According to DFT-HSE06, Cd3Zn3TeS3Se2 [Cm, No. 8] has an energy relative to the composition-weighted average of Cd3Zn3S4Se2 and Cd3Zn3Te4Se2 in their Cm forms of 9.816 meV atom⁻¹.